DFT results

Calculations on a twofold-coordinated N with a dangling bond (bonded to two Si) near Si3N4/GaN interfaces on polar GaN faces (1.8 Å into the amorphous Si3N4 from interface 2, the N face, (000-1), of GaN against Si3N4, total charge 0, reaction: among the atoms of N• + H2, a step that breaks N-H and N-H and forms N-H) with LC-ωPBE (remark: one path at one site in one model; an end point may not be fully relaxed; the products have a lower arrangement; not checked against measurements) yield a relative energy of the final state (zero: separated neutral dangling bond and H2 gas molecule) of -0.03 eV.
With r2SCAN+rVV10, we obtain for a •N≡Ga3 center near the interface of Al₂O₃ on GaN(0001) (1.1 Å into the GaN from interface 2, the N face, (000-1), of GaN against Al2O3, total charge 0, reaction: N• + H2 → N-H + H) (remark: one path at one site in one model; the released atom ends up bonded, not free; not checked against measurements) a relative energy of the final state (zero: separated neutral dangling bond and H2 gas molecule) of -0.29 eV and an E(separated products) − E(separated reactants) of -0.17 eV.
Calculations on a near-interface Ga dangling bond with three N back-bonds at Al2SiO5/GaN(0001) (0.9 Å into the GaN from interface 1, the Ga face, (0001), of GaN against Al2SiO5, total charge 0, reaction: Ga• + H2 → Ga-H + H) with LC-ωPBE (remark: one path at one site in one model; the end was held apart, and is no minimum; the released atom ends up bonded, not free; not checked against measurements) yield a relative energy of the final state (zero: separated neutral dangling bond and H2 gas molecule) of 1.44 eV.
With r2SCAN+rVV10, we obtain for silicon dangling bond with two Si neighbors and one O neighbor, near the interface between Si(001) and HfSiO4 (0.7 Å into the Si from interface 1, the upper (001) face of Si against HfSiO4, total charge 0, reaction: Si• + H2 → Si-H + H) (remark: one path at one site in one model; the released atom ends up bonded, not free; the products have a lower arrangement; the same calculation in HSE06 missed its lab check) a relative energy of the final state (zero: separated neutral dangling bond and H2 gas molecule) of -0.06 eV.
Calculations on a near-interface N dangling bond back-bonded to two Si for Si3N4 on Si(001) (3.1 Å into the amorphous Si3N4 from interface 1, total charge 0, reaction: N• + H2 → N-H + H) with HSE (remark: one path at one site in one model; the products have a lower arrangement; not checked against measurements) yield a relative energy of the final state (zero: separated neutral dangling bond and H2 gas molecule) of -0.09 eV.
Calculations on a near-interface Ga dangling bond with three N back-bonds at SiO2/GaN(1-100) (0.7 Å into the GaN from interface 1, total charge 0, reaction: Ga• + H2 → Ga-H + H) with LC-ωPBE (remark: one path at one site in one model; the end was held apart, and is no minimum; not checked against measurements) yield a relative energy of the final state (zero: separated neutral dangling bond and H2 gas molecule) of 1.27 eV.
With HSE, we obtain for a Si dangling bond (backed by two Si and one Ge) near the interface of HfO2/SiO2 on Si0.5Ge0.5(001) strained to Si (0.6 Å into the Si0.5Ge0.5 from interface 4, the lower (001) face of Si0.5Ge0.5 against SiO2, total charge 0, reaction: Si• + H2 → Si-H + H) (remark: one path at one site in one model; the released atom ends up bonded, not free; the products have a lower arrangement; this method missed its lab check) a relative energy of the final state (zero: separated neutral dangling bond and H2 gas molecule) of 0.56 eV.
With r2SCAN+rVV10, we obtain for a C dangling bond (backed by three Si) near the interface of SiO2 on the polar faces of 4H-SiC (0.8 Å into the 4H-SiC from interface 2, the C face, (000-1), of 4H-SiC against SiO2, total charge 0, reaction: C• + H2 → C-H + H) (remark: one path at one site in one model; the products have a lower arrangement; the same calculation in HSE06 missed its lab check) a relative energy of the final state (zero: separated neutral dangling bond and H2 gas molecule) of 0.39 eV.
With RPBE, we obtain for a Ge DB backed by three Ge atoms near the Ge(001)/HfO2 interface (0.7 Å into the Ge from interface 2, the lower (001) face of Ge against HfO2, total charge 0, reaction: Ge• + H2 → Ge-H + H) (remark: one path at one site in one model; the released atom ends up bonded, not free; an end point may not be fully relaxed; the path dips below its end; not checked against measurements) a relative energy of the final state (zero: separated neutral dangling bond and H2 gas molecule) of 1.26 eV.
Calculations on a near-interface C dangling bond backed by three Si, Al2O3 on 4H-SiC(0001) (0.9 Å into the 4H-SiC from interface 2, the C face, (000-1), of 4H-SiC against Al2O3, total charge 0, reaction: C• + H2 → C-H + H) with RPBE (remark: one path at one site in one model; the released atom ends up bonded, not free; the products have a lower arrangement; the same calculation in HSE06 missed its lab check) yield a relative energy of the final state (zero: separated neutral dangling bond and H2 gas molecule) of 0.95 eV.
Calculations on a near-interface Ga dangling bond with three As back-bonds at HfO2/GaAs(110) (1.0 Å into the GaAs from interface 1, the upper (110) face of GaAs against HfO2, total charge 0, reaction: Ga• + H2 → Ga-H + H) with HISS (remark: one path at one site in one model; the H2 is bound to the site; the released atom ends up bonded, not free; an end point may not be fully relaxed; the products have a lower arrangement; not checked against measurements) yield a relative energy of the final state (zero: separated neutral dangling bond and H2 gas molecule) of 0.70 eV.
Calculations on a Si DB backed by three Si atoms near the Si(001)/Si2N2O interface (1.0 Å into the Si from interface 2, total charge 0, reaction: Si• + H2 → Si-H + H) with HISS (remark: one path at one site in one model; the released atom ends up bonded, not free; an end point may not be fully relaxed; the path dips below its end; the same calculation in HSE06 missed its lab check) yield a relative energy of the final state (zero: separated neutral dangling bond and H2 gas molecule) of 0.56 eV.